DFT results

aluminum (111) surface, bare before adsorption, with 14.5 × 10¹⁴ Br atoms/cm² adsorbed, removal of one surface atom as AlBr3(g), 0.83 nm^2 surface supercell by r2SCAN+rVV10 (remark: not checked against measurements; a rebuilt layer, which a real surface needn't reach; an upper bound) => removal energy (at the easiest site found, with any ligands taken from the surface) 0.26 eV
Si(100) slab with HCl uptake of 1.7 molecules per square nanometre, built from the bare p(2×2) surface with buckled dimers, removal of one surface atom as SiCl2(g), 1.18 nm^2 surface supercell by RPBE//r2SCAN+rVV10 (remark: not checked against measurements; an upper bound) => removal energy (at the easiest site found, with any ligands taken from the surface) 4.25 eV